DFT results

* single In atom on free-standing 1L 1H-MoS2 with one S vacancy in the upper face at ε = +6% (biaxial tension), landing site when arriving from above, periodic 80-atom sheet: r²SCAN+rVV10 highest occupied level relative to vacuum on the atom side -5.60 eV, LUMO energy referenced to vacuum at the atom-bearing face -5.08 eV
* one Ga atom on a free-standing trigonal-prismatic (1H) WSe2 monolayer missing two adjacent Se atoms from its upper face, landing site when arriving from above, periodic 79-atom sheet: r²SCAN+rVV10 highest occupied level relative to vacuum on the atom side -5.18 eV, LUMO energy referenced to vacuum at the atom-bearing face -4.58 eV
* one rhenium atom on free-standing monolayer 1H-WSe2 with oxygen in place of one selenium of the upper face, landing site when arriving from above, periodic 81-atom sheet: r²SCAN+rVV10 highest occupied level relative to vacuum on the atom side -4.64 eV, LUMO energy referenced to vacuum at the atom-bearing face -4.05 eV
* lone niobium adatom on suspended monolayer 1H-WSe2 with one W and three of its coordinating Se atoms missing, cut from the upper surface, landing site when arriving from above, periodic 77-atom sheet: HSE06+rVV10 on r²SCAN+rVV10 geometries highest occupied level relative to vacuum on the atom side -5.61 eV, LUMO energy referenced to vacuum at the atom-bearing face -5.28 eV
* one Sr atom on free-standing monolayer 1T-ZrS2 with one S vacancy in the upper face, where it lands from above, in a periodic sheet of 47 atoms: HSE06+rVV10 on r²SCAN+rVV10 geometries (remark: the spin state depends on the k-mesh) highest occupied level relative to vacuum on the atom side -4.32 eV, LUMO energy referenced to vacuum at the atom-bearing face -4.02 eV
* Cs single atom + V_S(top) in free-standing GaS monolayer, landing site when arriving from above, periodic 63-atom sheet: r²SCAN+rVV10 highest occupied level relative to vacuum on the atom side -3.70 eV, LUMO energy referenced to vacuum at the atom-bearing face -3.08 eV
* one Hf atom on free-standing monolayer 1T-HfS2 with two S vacancies, one in each face and as close as they can be, where it lands, in a periodic sheet of 46 atoms: HSE06+rVV10 on r²SCAN+rVV10 geometries highest occupied level relative to vacuum on the atom side -4.71 eV, LUMO energy referenced to vacuum at the atom-bearing face -4.11 eV
* one Sr atom on free-standing pristine monolayer GaSe, where it lands, in a periodic sheet of 64 atoms: r²SCAN+rVV10 highest occupied level relative to vacuum on the atom side -3.99 eV, LUMO energy referenced to vacuum at the atom-bearing face -2.39 eV
* single Zr atom on freestanding 1T-HfSe2 monolayer with one Se vacancy in the top Se layer, landing site when arriving from above, periodic 47-atom sheet: HSE06+rVV10 on r²SCAN+rVV10 geometries highest occupied level relative to vacuum on the atom side -4.95 eV, LUMO energy referenced to vacuum at the atom-bearing face -4.37 eV
* Cd adatom on freestanding h-BN (monolayer) with a Stone-Wales bond-rotation defect, landing site when arriving from above, periodic 72-atom sheet: r²SCAN+rVV10 (remark: the atom heals the defect) highest occupied level relative to vacuum on the atom side -5.70 eV, LUMO energy referenced to vacuum at the atom-bearing face -1.12 eV
* one zinc atom on free-standing monolayer 1H-MoSe2 with oxygen in place of one selenium of the upper face, landing site when arriving from above, periodic 81-atom sheet: HSE06+rVV10 on r²SCAN+rVV10 geometries highest occupied level relative to vacuum on the atom side -5.52 eV, LUMO energy referenced to vacuum at the atom-bearing face -4.00 eV
* single Nb atom on freestanding pristine monolayer 1T-PtS2, adsorption site, 48-atom periodic sheet: HSE06+rVV10 on r²SCAN+rVV10 geometries highest occupied level relative to vacuum on the atom side -5.71 eV, LUMO energy referenced to vacuum at the atom-bearing face -4.86 eV
* one cesium atom on free-standing monolayer 1H-WS2 with oxygen in place of one sulfur of the upper face, landing site when arriving from above, periodic 81-atom sheet: r²SCAN+rVV10 (remark: the spin state depends on the k-mesh) highest occupied level relative to vacuum on the atom side -3.15 eV, LUMO energy referenced to vacuum at the atom-bearing face -3.09 eV
* single Cd atom on freestanding 1T-ZrS2 monolayer with two S vacancies at nearest sites on opposite faces, adsorption site, 46-atom periodic sheet: r²SCAN+rVV10 (remark: the spin state depends on the k-mesh) highest occupied level relative to vacuum on the atom side -4.97 eV, LUMO energy referenced to vacuum at the atom-bearing face -4.81 eV
* one Li adatom on freestanding monolayer h-BN with a single V_B, in-plane lattice expanded by 4% biaxially, adsorption site, 71-atom periodic sheet: HSE06+rVV10 on r²SCAN+rVV10 geometries highest occupied level relative to vacuum on the atom side -6.16 eV, LUMO energy referenced to vacuum at the atom-bearing face -4.42 eV